First-principles data

crystal, symmetry, case, functional, remark, cell volume per atom [Å³/atom]
ZnMg2SSe2, "Cmc21, No. 36", -, r²SCAN, -, 24
Hf3S2SeTe3, "R3, No. 146", -, rev-vdW-DF2, -, 27
Cu2Cs2TeSe, "Pm, No. 6", -, MACE-MPA-0 (machine-learned potential), -, 41
CdSnS3, R-3, -, LDA, -, 21
Al5Pt4Rh, "P4/mmm, No. 123", -, PET-OMat-S (machine-learned potential), -, 15
Ti4PN2S, "P-6m2, No. 187", -, r²SCAN, -, 12
Pd7Ti, "I4/mmm, No. 139", -, r²SCAN, -, 15
infinite-layer CuCaO2, -, -, PET-OMat-S (machine-learned potential), -, 12
In3Co3Ir3HfLu2, "Imm2, No. 44", -, PBEsol, not the ground state, 16
ordered MgTe0.75S0.25, "Cm, No. 8", -, PBEsol, -, 30
Sn2TiTaC4, "P3m1, No. 156", -, LDA, -, 15
Y2CaS3O, "Cm, No. 8", -, SevenNet-0 (machine-learned potential), -, 23
AlSc2N3, "Immm, No. 71", uniaxial [001] strain of -0.5%, r²SCAN, -, 10
Ni3Mg2Si Laves phase, -, -, HSE06, -, 13
ScYF6, "Fm-3m, No. 225", -, LDA, -, 18
CaCrMnP2, I-4m2, -1.5% biaxial strain in the (100) plane, HSE06, -, 17